Calculated properties

Compound & Space group & System & Method & Remark & Result \\
\hline
TaRu$_{2}$Pt & P4/mmm & neutral antisite tantalum on the platinum sublattice (Ta$_{\mathrm{Pt}}$), 32-atom supercell, elemental reference states & HSE06 & doubtful: it includes the strain energy of another functional's geometry & defect formation enthalpy ΔH$_{f}$ 1.8 eV \\
Mg2CrMn3S8 & R-3m & - & r²SCAN-L & - & DOS near E$_{F}$ (about ±0.4 eV) 0.374 states/eV per atom; near-E$_{F}$ spin polarization 97.23 %; maximum local spin moment 3.851 Bohr magnetons \\
Mg$_{6}$In$_{2}$Ga & Immm & - & r2SCAN & - & ρ 3.814 g/cm^3; average nearest-neighbor distance 3.030 angstrom; a 4.359 angstrom; lattice constant b 9.200 angstrom; unit-cell edge length c 9.666 angstrom; average bond length from Mg to its 12 closest atoms 3.126 angstrom \\
La$_{6}$PtZn$_{5}$ & Cmmm & - & r²SCAN+rVV10 & - & computed band gap 0.0 eV \\